{"compound": "UCuGa", "space_group": "P-62m, no. 189", "method": "PBEsol", "remark": "without LO-TO splitting", "maximum zone-center phonon frequency (no LO-TO splitting) [1/cm]": 226}